We ran rev-vdW-DF2 on an ordered monolayer of the thiol C8H18S (R-SH → RS* + ½ H2, R = octyl) on clean Cu(111) single-crystal surface (5.21 molecules/nm², 2 per cell) (remark: this kind of calculation missed its lab check; without the metal adatoms that real thiolates bind) and found that its z_max(molecules) − z_max(uncoated surface), excluding H atoms is 10.8 angstrom.

When an ordered monolayer of the thiol C12H23F3S (R-SH → RS* + ½ H2, R = 12,12,12-trifluorododecyl) on clean Mo(110) single-crystal surface (4.09 molecules/nm², 2 per cell) is calculated with rev-vdW-DF2 (remark: this kind of calculation missed its lab check), the z_max(molecules) − z_max(uncoated surface), excluding H atoms is 14.7 angstrom.

We ran rev-vdW-DF2 on an ordered monolayer of the thiol C2H6S (R-SH → RS* + H*, R = ethyl, H* on a surface anion) on adsorbate-free monoclinic HfO2(-111) surface (4.58 molecules/nm², 2 per cell) (remark: this kind of calculation missed its lab check; protons moved, so the layer isn't quite the equation's product) and found that its z_max(molecules) − z_max(uncoated surface), excluding H atoms is 3.8 angstrom.

We ran rev-vdW-DF2 on an ordered monolayer of the amine C4H11N (R-NH2 → RNH2*, R = butyl) on clean W(110) single-crystal surface (4.04 molecules/nm², 2 per cell) (remark: this kind of calculation missed its lab check) and found that its z_max(molecules) − z_max(uncoated surface), excluding H atoms is 6.0 angstrom.

We ran rev-vdW-DF2 on an ordered monolayer of the thiol C2H6S (R-SH → RS* + H*, R = ethyl, H* on a surface anion) on bare α-Al2O3(0001) (3.41 molecules per nm², 2 per cell) (remark: this kind of calculation missed its lab check) and found that its z_max(molecules) − z_max(uncoated surface), excluding H atoms is 3.8 angstrom.